Computed values

Within DFT (LDA), Mg and Hf co-doped wurtzite Al0.75Sc0.25N (4.17% and 4.17% of cation sites, respectively) (zero stress, one Al32Sc12Hf2Mg2N48 special quasirandom structure (SQS)) is found to have an ε11^S (static, ⊥ c) of 9.64 and an ε33^S (static) of 13.38.
wurtzite Ga0.75Sc0.25N with 8.33% Lu on the cation sublattice (zero stress, one Ga32Sc12Lu4N48 special quasirandom structure (SQS)) was studied in r2SCAN+rVV10 (remark: not checked against measurements), where its ε11^S (static, ⊥ c) equals 10.63 and its ε33^S (static) equals 13.49.